A 2D slab of ordered Mo0.5W0.5Te2 was studied in revPBE (remark: doubtful: it includes the strain energy of another functional's geometry), where its mixing energy relative to isostructural MoTe2 and WTe2 sheets equals -0.489 meV per atom.

A sheet of Mo3WTe8 was studied in revPBE (remark: doubtful: it includes the strain energy of another functional's geometry), where its mixing energy relative to isostructural MoTe2 and WTe2 sheets equals -0.694 meV per atom.